We ran DD-PBE0 on HSE06 geometries on Zr_{Hf}-Ta_{Hf} in monoclinic HfO2 in P21/c, #14 (charge -1, spin 1, about C1 symmetry, nucleus: Ta with 7 O at 2.10 to 2.26 Å, part of the defect and with the most spin) and found that its net unpaired spin inside the atomic Voronoi polyhedron is 1.222 electrons.